First-principles data

| Compound | Space group | System | Method | Remark | Result |
|---|---|---|---|---|---|
| rhombohedral PdV2N | R3m, No. 160 | - | PBEsol | without LO-TO splitting | top zone-centre optical mode 657 cm-1 |
| monoclinic GaCuSeS | Cc, No. 9 | - | LDA | - | hole conductivity effective mass (directional harmonic mean) 0.259 m_e; modulus of rigidity (Hill average) 33.19 GPa; Young's modulus (Voigt–Reuss–Hill average) 88.13 GPa; highest Gamma-point phonon wavenumber of the calculated cell 357.8 cm-1; energy of mixing ΔE_mix (reference states: CuGaSe2 and CuGaS2, both in space group I-42d) 0.653 meV atom⁻¹; Poisson's ratio (Voigt–Reuss–Hill average) 0.328 |
| InTiGa2 | P4/mmm | - | PBEsol | - | elastic stiffness coefficient c44 32.09 GPa |
| cubic InIrZrMg | F-43m, No. 216 | -1.5% biaxial strain in the (001) plane | optB88-vdW | - | atomic volume 18 Å3/atom |